Computed values

Calculations on Cd1 Hg2 S4 Zn1 (P3m1, No. 156) with r2SCAN meta-GGA yield a lattice constant a of 4.071 Å and a lattice constant c of 13.48 Å.
With DFT (PBEsol), we obtain for the O_N defect in FeN2 (iron pernitride) (Pnnm, No. 58) (1 in 16) a lattice constant a of 3.822 Å, a lattice constant b of 4.565 Å, a lattice constant c of 2.533 Å, a mean distance from the doped site to its nearest neighbour of 1.465 Å and a change in volume per atom of 0.193 %.
With DFT (PBEsol), we obtain for Ge2 Ru2 Sm1 (I4/mmm, No. 139) a lattice constant a of 4.218 Å, a lattice constant c of 10.04 Å, a density of 9.249 g/cm³, a mean distance to the nearest neighbour of 2.590 Å and a shortest distance between two atoms of 2.422 Å. Measurements on it find a = 4.238, c = 9.953 Å (CeAl2Ga2 type).
Calculations on Fe1 Ni2 Pt1 (P4/mmm, No. 123) with r2SCAN meta-GGA yield a lattice constant a of 3.660 Å and a lattice constant c of 3.660 Å.
With r2SCAN meta-GGA, we obtain for C5 N1 Ti3 V3 (P4/mmm, No. 123) (remark: doubtful: the cells may be in different spin or electronic states, so their differences needn't come from the stated change) a lattice constant a of 2.993 Å and a lattice constant c of 12.63 Å.
With r2SCAN meta-GGA, we obtain for Zr3Ti2N5 (I4/mmm) a lattice constant a of 3.164 Å and a lattice constant c of 22.32 Å.
Calculations on the Si_Sb defect (next to 4 Sb and 6 Zr) in Sb4 Zr3 (I4/mmm, No. 139) (5% Si) with r2SCAN meta-GGA yield a lattice constant a of 3.844 Å, a lattice constant c of 22.38 Å, a mean distance from the doped site to its 10 nearest neighbours of 3.171 Å and a change in volume per atom of -0.895 %.
Calculations on SrBi2HfO6 (R3) with r2SCAN meta-GGA yield a lattice constant a of 6.001 Å and a lattice constant c of 15.04 Å.
Calculations on Ir1 Pd1 Ti6 (Pm-3, No. 200) with r2SCAN meta-GGA yield a lattice constant a of 5.017 Å.
With HSE06 hybrid DFT, we obtain for Ba2 Bi2 S5 (C2/m, No. 12) a lattice constant a of 14.58 Å, a lattice constant b of 5.355 Å, a lattice constant c of 8.486 Å, a density of 5.232 g/cm³, a mean distance to the nearest neighbour of 2.852 Å and a β of the conventional cell of 125.2 °.
With r2SCAN meta-GGA, we obtain for Sc substituting for Zr in hexagonal ZrP (P63/mmc) (25% Sc) a lattice constant a of 3.710 Å, a lattice constant c of 12.61 Å, a mean distance from the doped site to its 6 nearest neighbours of 2.662 Å and a change in volume per atom of 0.471 %.
Calculations on Zn7Se6Te (Imm2) with DFT (PBEsol) yield a lattice constant a of 4.032 Å, a lattice constant b of 28.21 Å and a lattice constant c of 5.684 Å.
Calculations on Pd substituting for Pt (4-fold site) in Y2FePt3Ge4 (P-4m2) (1 in 12) with r2SCAN meta-GGA yield a lattice constant a of 4.119 Å, a lattice constant c of 10.46 Å, a mean distance from the doped site to its 4 nearest neighbours of 2.441 Å and a change in volume per atom of -0.018 %.
Calculations on PdCuAl2 (Fm-3m) with r2SCAN meta-GGA yield a lattice constant a of 6.014 Å, a density of 6.838 g/cm³, a mean distance to the nearest neighbour of 2.604 Å and a shortest distance between two atoms of 2.604 Å.
With r2SCAN meta-GGA, we obtain for Ta substituting for Ti (3-fold site) in Ti8C5 (R-3m) (1 in 16) a lattice constant a of 6.128 Å, a lattice constant c of 14.86 Å, a mean distance from the doped site to its 3 nearest neighbours of 2.134 Å and a change in volume per atom of 0.244 %.
Calculations on As substituting for P (next to 6 Rh and 3 Ti) in TiRhP (P31m) (1 in 9) with r2SCAN meta-GGA yield a lattice constant a of 6.270 Å, a lattice constant c of 3.674 Å, a mean distance from the doped site to its 9 nearest neighbours of 2.544 Å and a change in volume per atom of 1.183 %.